DFT results

SrAl2O4 [C2]; DFT (r2SCAN); low-frequency dielectric constant 10.7
monoclinic Ba2Ti6O13 [C2/m]; r2SCAN+U; rms displacement u_rms of Ba along [100] at T = 298 K 0.091 Å; √⟨u_b²⟩ of Ba at 298 K 0.075 Å; rms thermal displacement of Ba atoms parallel to c at 298 K 0.104 Å; rms displacement u_rms of Ti along [100] at T = 298 K 0.069 Å; √⟨u_b²⟩ of Ti at 298 K 0.064 Å; rms thermal displacement of Ti atoms parallel to c at 298 K 0.063 Å